Q: What does RPBE on r²SCAN+rVV10 geometries give for a polar Pca2_1 Hf₀.₅Zr₀.₅O₂(111) slab between the (0001) faces of two ruthenium electrodes shorted together (6 cation planes, ordered alloy film, hcp Ru strained in-plane to the film, monodomain with abrupt interfaces, P from cubic fluorite, top electrode's first atomic layer swapped entirely for Mo, up-polarized (toward the top interface)) (remark: not checked against measurements)?
A: The shift of the top interface's electron barrier from the unmodified interface's is -0.66 eV.

Task: estimate the r²SCAN+rVV10 result for a shorted capacitor of polar (Pca21) Hf0.5Zr0.5O2 (001) between Mo(110) electrodes (8 cation planes thick, ordered alloy, bcc Mo strained to fit the film, abrupt single-domain model, polarization counted from cubic fluorite, with Ta in place of the metal of the electrode's first plane at its top interface, polarized away from the top interface) (remark: not checked against measurements).
Answer: shift of the top interface's electron barrier from the unmodified interface's -0.28 eV

Task: estimate the r²SCAN+rVV10 result for a shorted capacitor of wurtzite Al0.67Sc0.33N (0001) between Mo(110) electrodes (8 cation planes thick, ordered alloy with zigzag chains of the rarer cation, bcc Mo strained to fit the film, abrupt single-domain model, with Nb in place of the metal of the electrode's first plane at its top interface, polarized away from the top interface) (remark: not checked against measurements).
Answer: shift of the top interface's electron barrier from the unmodified interface's -0.38 eV

Task: estimate the RPBE on r²SCAN+rVV10 geometries result for (0001)-oriented wurtzite Al₀.₆₇Sc₀.₃₃N between short-circuited titanium-terminated TiN(111) electrodes (d = 8 cation planes, chain-ordered alloy, rock-salt TiN strained to the film, ideal abrupt interfaces, one domain, Ru for the metal of the first electrode plane at the top interface, polarized away from the top interface) (remark: not checked against measurements; the electrode is strained by up to 5.6%; an electrode reconstructed).
Answer: shift of the top interface's electron barrier from the unmodified interface's 0.86 eV